r2SCAN predicts that NaLiOsCl6 in P-31c has an electric field gradient (EFG) Vzz at sodium nuclei of -0.28 ×10²¹ V/m², an asymmetry parameter η of the Na EFG tensor of 0.46, a modulus of the sodium nuclear quadrupole coupling e²Qq/h of 0.692 MHz, a maximum sodium nuclear quadrupole resonance (NQR) frequency of 0.358 MHz, an electric field gradient (EFG) Vzz at lithium nuclei of 0.017 ×10²¹ V/m² and an asymmetry parameter η of the Li EFG tensor of 0.19.

r2SCAN gives Li2B24C in P-4n2 an electric field gradient (EFG) Vzz at carbon nuclei of 1.80 ×10²¹ V/m² and an asymmetry parameter η of the C EFG tensor of 0.00.

r2SCAN+rVV10 predicts that ScInSnF6 in P3m1 has an electric field gradient (EFG) Vzz at scandium nuclei of 2.89 ×10²¹ V/m², an asymmetry parameter η of the Sc EFG tensor of 0.00, a modulus of the scandium nuclear quadrupole coupling e²Qq/h of 15.4 MHz, a maximum scandium nuclear quadrupole resonance (NQR) frequency of 3.29 MHz, an electric field gradient (EFG) Vzz at indium nuclei of -7.44 ×10²¹ V/m² and an asymmetry parameter η of the In EFG tensor of 0.00.

r2SCAN predicts that ScHfNi2Ga4 in Amm2 has an electric field gradient (EFG) Vzz at scandium nuclei of -1.51 ×10²¹ V/m², an asymmetry parameter η of the Sc EFG tensor of 0.66, a modulus of the scandium nuclear quadrupole coupling e²Qq/h of 8.02 MHz, a maximum scandium nuclear quadrupole resonance (NQR) frequency of 1.64 MHz, an electric field gradient (EFG) Vzz at hafnium nuclei of -11.3 ×10²¹ V/m² and an asymmetry parameter η of the Hf EFG tensor of 0.39.

r2SCAN+rVV10 predicts that Sr(NH3)2I2 in C2/m has an electric field gradient (EFG) Vzz at strontium nuclei of -9.60 ×10²¹ V/m², an asymmetry parameter η of the Sr EFG tensor of 0.13, a modulus of the strontium nuclear quadrupole coupling e²Qq/h of 70.8 MHz, a maximum strontium nuclear quadrupole resonance (NQR) frequency of 11.8 MHz, an electric field gradient (EFG) Vzz at nitrogen nuclei of -7.13 ×10²¹ V/m² and an asymmetry parameter η of the N EFG tensor of 0.02.

r2SCAN gives LaPdGa in Pnma an electric field gradient (EFG) Vzz at lanthanum nuclei of 5.84 ×10²¹ V/m², an asymmetry parameter η of the La EFG tensor of 0.72, a modulus of the lanthanum nuclear quadrupole coupling e²Qq/h of 29.1 MHz, a maximum lanthanum nuclear quadrupole resonance (NQR) frequency of 5.89 MHz, an electric field gradient (EFG) Vzz at palladium nuclei of 15.3 ×10²¹ V/m² and an asymmetry parameter η of the Pd EFG tensor of 0.03.

r2SCAN gives Hg2PO3F (dimercury(I) monofluorophosphate) in Ibam an electric field gradient (EFG) Vzz at phosphorus nuclei of 7.12 ×10²¹ V/m², an asymmetry parameter η of the P EFG tensor of 0.23, an electric field gradient (EFG) Vzz at fluorine nuclei of 16.6 ×10²¹ V/m² and an asymmetry parameter η of the F EFG tensor of 0.03.

r2SCAN gives K2Cu3MgF12 in R-3m an electric field gradient (EFG) Vzz at potassium nuclei of -0.11 ×10²¹ V/m², an asymmetry parameter η of the K EFG tensor of 0.90, a modulus of the potassium nuclear quadrupole coupling e²Qq/h of 0.155 MHz, a maximum potassium nuclear quadrupole resonance (NQR) frequency of 0.087 MHz, an electric field gradient (EFG) Vzz at copper nuclei of -9.23 ×10²¹ V/m² and an asymmetry parameter η of the Cu EFG tensor of 0.20.

r2SCAN gives LaMg2VN4 in Pmn21 an electric field gradient (EFG) Vzz at lanthanum nuclei of 8.33 ×10²¹ V/m², an asymmetry parameter η of the La EFG tensor of 0.24, a modulus of the lanthanum nuclear quadrupole coupling e²Qq/h of 41.5 MHz, a maximum lanthanum nuclear quadrupole resonance (NQR) frequency of 8.84 MHz, an electric field gradient (EFG) Vzz at magnesium nuclei of -0.78 ×10²¹ V/m² and an asymmetry parameter η of the Mg EFG tensor of 0.90.

r2SCAN gives CaMg7Ni5 in Imm2 an electric field gradient (EFG) Vzz at calcium nuclei of 0.39 ×10²¹ V/m², an asymmetry parameter η of the Ca EFG tensor of 0.88, a modulus of the calcium nuclear quadrupole coupling e²Qq/h of 0.389 MHz and a maximum calcium nuclear quadrupole resonance (NQR) frequency of 0.076 MHz.

r2SCAN+rVV10 gives Rb2AgYbCl6 in Fm-3m an electric field gradient (EFG) Vzz at rubidium nuclei of -0.069 ×10²¹ V/m², an asymmetry parameter η of the Rb EFG tensor of 0.00, a modulus of the rubidium nuclear quadrupole coupling e²Qq/h of 0.224 MHz, a maximum rubidium nuclear quadrupole resonance (NQR) frequency of 0.112 MHz, an electric field gradient (EFG) Vzz at silver nuclei of -0.41 ×10²¹ V/m² and an asymmetry parameter η of the Ag EFG tensor of 0.00.

r2SCAN+rVV10 gives Mg(NO3)2·2H2O in P21/c an electric field gradient (EFG) Vzz at magnesium nuclei of -1.22 ×10²¹ V/m², an asymmetry parameter η of the Mg EFG tensor of 0.62, a modulus of the magnesium nuclear quadrupole coupling e²Qq/h of 5.86 MHz, a maximum magnesium nuclear quadrupole resonance (NQR) frequency of 1.65 MHz, an electric field gradient (EFG) Vzz at nitrogen nuclei of -0.60 ×10²¹ V/m² and an asymmetry parameter η of the N EFG tensor of 0.95.

r2SCAN predicts that Ba4PtF in Cmcm has an electric field gradient (EFG) Vzz at fluorine nuclei of -0.42 ×10²¹ V/m² and an asymmetry parameter η of the F EFG tensor of 0.72.

r2SCAN gives HoNiGe3 in Cmmm an electric field gradient (EFG) Vzz at nickel nuclei of -3.37 ×10²¹ V/m², an asymmetry parameter η of the Ni EFG tensor of 0.12, a modulus of the nickel nuclear quadrupole coupling e²Qq/h of 13.2 MHz and a maximum nickel nuclear quadrupole resonance (NQR) frequency of 6.61 MHz.

r2SCAN predicts that Y2Ni4InGa3 in P-4m2 has an electric field gradient (EFG) Vzz at yttrium nuclei of 3.72 ×10²¹ V/m², an asymmetry parameter η of the Y EFG tensor of 0.12, an electric field gradient (EFG) Vzz at indium nuclei of -7.59 ×10²¹ V/m², an asymmetry parameter η of the In EFG tensor of 0.00, a modulus of the indium nuclear quadrupole coupling e²Qq/h of 142 MHz and a maximum indium nuclear quadrupole resonance (NQR) frequency of 23.6 MHz.

r2SCAN predicts that Yb2BeSi3 in Fmmm has an electric field gradient (EFG) Vzz at beryllium nuclei of 0.19 ×10²¹ V/m², an asymmetry parameter η of the Be EFG tensor of 0.12, a modulus of the beryllium nuclear quadrupole coupling e²Qq/h of 0.244 MHz and a maximum beryllium nuclear quadrupole resonance (NQR) frequency of 0.122 MHz.